First-principles data

[Co(C$_{6}$H$_{4}$O$_{2}$)(H$_{2}$O)$_{4}$] species in an aqueous medium, octahedral, quartet, ligand bound by 2 phenolic O; ligand, in any protonation state: catecholate by B3LYP-D4/C-PCM with 12 explicit outer waters → mean bond length from Co to the ligand's phenolic O 2.069 Å, mean Co–O(water) bond distance 2.168 Å, number of solute–H···OH₂ hydrogen bonds to the outer waters 8, number of hydrogen bonds accepted from outer-sphere water molecules 5